First-principles data

Mg2Cd3Se2Te3 (Cm, no. 8), (010) slab, 8.9 Å slab / r2SCAN meta-GGA / E_vac − E_CBM: 3.57 eV
Mg2CdZnTe4 (R3m, no. 160), (11-20) slab, 9.0 Å slab / HSE06 hybrid DFT / mean nearest-neighbour (NN) spacing: 2.707 Å / film thickness t from the outermost nuclear positions: 7.493 Å / smallest interatomic separation: 2.596 Å